Calculated properties

r2SCAN run on Al [Fm-3m], Cu-S complex (substitutional Cu and off-center substitutional S on two Al sites), 108-site supercell, 3.86 Å apart, on lattice sites 3.99 Å apart, sharing 2 host neighbours, S beside 3 Al finished: shortest sulfur-aluminum distance = 2.34 angstrom, S off-site displacement = 0.66 angstrom